DFT results

When gaseous LaCp2(SH)⁺ (doublet, cation of: bis(cyclopentadienyl)(sulfanyl)lanthanum) is calculated with ωB97X-D3(BJ), the Hirshfeld charge on the La atom is 0.79 e, the least positive Hirshfeld charge on one cyclopentadienyl ligand is -0.01 e, the most positive Hirshfeld charge on one cyclopentadienyl ligand is 0.15 e, the Hirshfeld charge on the sulfanyl ligand is 0.07 e, the Hirshfeld spin population on the La atom is 0.02 and the lowest Hirshfeld spin population on one cyclopentadienyl ligand is 0.00.